The reaction W(CO)6 → W(CO)5* + CO* (dissociative adsorption) on bare Al(111) (1.10 nm² cell) was studied in r2SCAN+rVV10 (remark: this method missed its lab check on barriers), where its ΔE‡ (from the adsorbed state) equals 0.22 eV, its apparent barrier referenced to separated reactants equals -0.14 eV, its reverse barrier height E_b,rev equals 0.05 eV and its energetic span δE, max(E_j − E_i) with state j after state i equals 0.22 eV. A surface In atom (bonded to 5 O, and to O of the adsorbate; 1.2 Å below the adsorbate-free surface's top heavy atom) beside the adsorbed product of the step O-Sn(OMe)3* + H2O → O-Sn(OH)(OMe)2* + MeOH (earlier: Sn(OMe)4 monomer binds at O-H and loses OMe as MeOH) on a-InGaZnO4 with OH coverage of 6.9 nm⁻² (coverage 0.86 × 10¹⁴ cm⁻²) was studied in r2SCAN ΔSCF on r2SCAN+rVV10 geometries (remark: its lab check passed, but had no case like this; one small patch, and a learned potential made the glass; the surface is metastable, as it has a lower form; the product may have lower forms), where its In 3d5/2 CLS relative to the substrate component equals 0.53 eV, its initial-state In 3d5/2 chemical shift referenced to the substrate signal equals 0.25 eV and its In 3d5/2 core-level shift from the substrate line (final-state part only) equals 0.28 eV. Within r2SCAN with half a core hole, an O atom (neighbours Ga at 1.87 Å (which has 4 O), Ga at 1.93 Å (4 O), Ga at 1.94 Å (5 O)) in Ga2O3 with an amorphous structure (sample 6, generated by quenching, no defect introduced, smeared by 1 eV, energy axis anchored to the peak position measured for ZnO) (remark: not checked against measurements; a learned potential made the glass) is found to have a cross section at the 1st of 2 maxima in the O K-edge NEXAFS spectrum of 1.21 Mb and a σ_abs at O K-edge peak 2 of 2 of 1.35 Mb. Within r2SCAN+rVV10 with PBEsol's Born charges and ε∞, perovskite CaTiO3:La,Li (1 La_Ca + 1 Li_Ca per 8 f.u.) (minimum-energy configuration among those sampled, fully optimized, Pm symmetry, a ≤ b ≤ c in pseudocubic notation, monodomain, clamped-cell response at 0 K) (remark: this method missed its lab check; the perovskite cell's tilts and polarity may come from its cation order; the cell is polar, so this may be a frozen ferroelectric's response; r2SCAN+rVV10 overestimates undoped CaTiO3's permittivity) is found to have an orientationally averaged static dielectric constant of 117, a static dielectric constant ε_0 in the a direction of 141, a b-axis static dielectric constant of 157 and a static relative permittivity along the c axis of 52.9.